tetragonal CsPt₃In₄ (P4/mmm, No. 123), spin-unpolarized by DFT-r2SCAN -> volumetric mass density 9.22 g cm⁻³, E_coh 3.84 eV/atom, DOS at the Fermi level 0.44 per eV per atom